Computed values

[DFT (r2SCAN)] orthorhombic CoVB3(170) [Cmcm], spin-restricted: surface energy σ = 2.88 J/m2
[r2SCAN, from the optical spectrum] orthorhombic ZrSb [Cmcm]: free-carrier plasma energy = 2.17 eV
[strained cells' stresses (r2SCAN+rVV10)] tetragonal In2TeSe2 [I4_1md]: P-wave modulus M as provided to AMSET = 33 GPa
[DFT (r2SCAN)] tetragonal Al4Co5Ge [P4/mmm]: calculated density = 6.86 g cm⁻³, E_compound − E_competing phases = 37 meV per atom, E_coh = 4.60 eV atom⁻¹, electronic DOS g(E_F) = 0.26 per eV per atom
[linear response in PBEsol] monoclinic WNb3Se8 [Pm]: λ_e-ph = 1.39
[perturbation theory (r2SCAN+U)] rhombohedral NiMgLa2O6 [R-3]: AMSET input high-frequency relative permittivity = 6.0
[DFT (r2SCAN)] Ag2InAlO4 [P-3m1]: mean atomic volume = 12.8 Å3/atom
[r2SCAN+rVV10] tetragonal HgTh2(312) [I4/mcm]: WF = 3.52 eV
[r2SCAN, from the Fermi surface] orthorhombic Hf3As2 [Pnma]: mean plasma frequency = 2.22 eV
[DFT (r2SCAN)] cubic Bi3La3O11 [Pn-3]: heat of formation = -2.20 eV atom⁻¹
[DFT (r2SCAN)] fluorite-type gold dialuminide: K_0 = 119 GPa
[hybrid DFT (HSE06)] tetragonal VMg2O3 [I4/mmm]: calculated minimum vertical gap between the valence and conduction bands = 3.76 eV
[an independent-particle absorption spectrum (r2SCAN+rVV10, shifted to HSE06's gap)] orthorhombic Al2Ca5Sb6 [Pbam]: calculated absorption onset offset E_onset − E_g = 0.44 eV, birefringence at a wavelength of 589 nm = 0.050, RI at 589 nm = 3.96
[DFT (r2SCAN)] Hf3ZrBN3 [Pm-3m]: calculated VBM–CBM gap = 0.00 eV
[r2SCAN+U] cubic V2TiO7 [Pa-3]: calculated density = 2.76 g cm⁻³, E_compound − E_competing phases = -17 meV per atom
[r2SCAN+rVV10] Ba8CuIn2 [C2/m], (010) surface: WF = 2.66 eV